When butanoic acid adsorbed on bare (100) face of TiN (1.16 nm² of surface per supercell) is calculated with r²SCAN+rVV10, the shortest distance from the molecule's O to the surface's Ti is 2.18 Å, the shortest distance from the molecule's H to the surface's N is 1.58 Å, the elongation of the molecule's most stretched O-H bond on adsorption is 9 % and the net Bader charge of the adsorbed molecule is -0.14 e.